Compound, Method, Remark, Thermal conductivity k at room temperature [W/mK], Electronic thermal conductivity κe at room temperature [W/mK], Lattice thermal conductivity κL at room temperature [W/mK]
amorphous Mo36W64, r²SCAN, a learned potential made the glass; some cells are partly ordered; this method failed its lab check, 6.71, 6.09, 0.61
amorphous B7Ca68Mg5Zr20, r²SCAN, a learned potential made the glass; the alloy has partly unmixed; this method failed its lab check, 6.61, 6.23, 0.38
amorphous Nb29Ta21Zr50, r²SCAN, a learned potential made the glass; some cells are partly ordered; this method failed its lab check, 6.26, 5.70, 0.57
amorphous Zr61Si39, r²SCAN, a learned potential made the glass; this method failed its lab check, 3.92, 3.41, 0.50
amorphous Mo45W55, r²SCAN, a learned potential made the glass; some cells are partly ordered; this method failed its lab check, 7.18, 6.55, 0.63
amorphous Si38Ta62, r²SCAN, a learned potential made the glass; this method failed its lab check, 4.13, 3.71, 0.42
amorphous B26W74, r²SCAN, a learned potential made the glass; this method failed its lab check, 5.23, 4.67, 0.56
amorphous Ca40Zr40Cu20, r²SCAN, a learned potential made the glass; the alloy has partly unmixed; this method failed its lab check, 4.66, 4.25, 0.41
amorphous B18Ni44P7Ta31, r²SCAN, a learned potential made the glass; this method failed its lab check, 4.33, 3.83, 0.50
amorphous Au35Ta56Ti9, r²SCAN, a learned potential made the glass; some cells are partly ordered; this method failed its lab check, 4.68, 4.25, 0.43
amorphous Cu22Ti22Y27Zr29, r²SCAN, a learned potential made the glass; this method failed its lab check, 4.18, 3.66, 0.51
amorphous Al13Ti24Zr63, r²SCAN, a learned potential made the glass; this method failed its lab check, 5.17, 4.59, 0.58
amorphous W64B36, r²SCAN, a learned potential made the glass; this method failed its lab check, 4.94, 4.42, 0.52
amorphous B24W76, r²SCAN, a learned potential made the glass; this method failed its lab check, 5.20, 4.64, 0.57
amorphous Ca0.6Al0.2Ga0.2, r²SCAN, a learned potential made the glass; this method failed its lab check, 3.03, 2.64, 0.39
amorphous Cu27N22Ta51, r²SCAN, a learned potential made the glass; this method failed its lab check, 3.98, 3.49, 0.50
amorphous Mo59Ta41, r²SCAN, a learned potential made the glass; this method failed its lab check, 6.88, 6.28, 0.60
amorphous Mo50Si32Ta18, r²SCAN, a learned potential made the glass; this method failed its lab check, 4.71, 4.17, 0.54
amorphous B17Ni50W33, r²SCAN, a learned potential made the glass; this method failed its lab check, 5.29, 4.71, 0.58
amorphous Cu23Mo58Zr19, r²SCAN, a learned potential made the glass; this method failed its lab check, 6.31, 5.58, 0.73
amorphous Al14Cu5W53Zr28, r²SCAN, a learned potential made the glass; this method failed its lab check, 4.87, 4.40, 0.47
amorphous Pd80Si20, r²SCAN, a learned potential made the glass; this method failed its lab check, 8.56, 7.94, 0.62
amorphous Zr67W28Ir5, r²SCAN, a learned potential made the glass; some cells are partly ordered; this method failed its lab check, 5.39, 4.85, 0.54
amorphous Mo49Zr51, r²SCAN, a learned potential made the glass; this method failed its lab check, 6.29, 5.61, 0.68
amorphous B40Mo44N10W6, r²SCAN, a learned potential made the glass; this method failed its lab check, 5.00, 4.38, 0.62
amorphous Ni63B37, r²SCAN, a learned potential made the glass; this method failed its lab check, 5.75, 4.89, 0.86
amorphous W70Si20P10, r²SCAN, a learned potential made the glass; this method failed its lab check, 4.71, 4.21, 0.49
amorphous B40Mo31Si10W19, r²SCAN, a learned potential made the glass; this method failed its lab check, 4.63, 4.11, 0.52
amorphous Ta50N30Si20, r²SCAN, a learned potential made the glass; this method failed its lab check, 3.24, 2.81, 0.43
amorphous Zr50N35Ta10B5, r²SCAN, a learned potential made the glass; some cells are partly ordered; this method failed its lab check, 3.18, 2.63, 0.55
amorphous Si12W21Zr67, r²SCAN, a learned potential made the glass; this method failed its lab check, 5.08, 4.57, 0.51
amorphous B32Ta23Ti45, r²SCAN, a learned potential made the glass; this method failed its lab check, 4.32, 3.82, 0.51